Computed values

In the lab, KN3 (I4/mcm) shows a formation enthalpy of -0.33 kcal/mol. Calculations on KN3 in R-3m with DFT-PBEsol yield a formation enthalpy of -0.2 eV/atom. With hybrid DFT (HSE06), we obtain for AlHfSc in P4/nmm a formation enthalpy of -0.2 eV/atom. In experiments on AgGaTe2 (I-42d), the formation enthalpy is -140.2 kJ/mol, or -0.3633 eV/atom. Calculations on AgGaTe2 in I-42d with AM05 (remark: doubtful: it includes the strain energy of another functional's geometry) yield a formation enthalpy of -0.2 eV/atom. Calculations on Ca2Os2Si2C in C2/m with PET-OMat-S (machine-learned potential) yield a formation enthalpy of -0.5 eV/atom.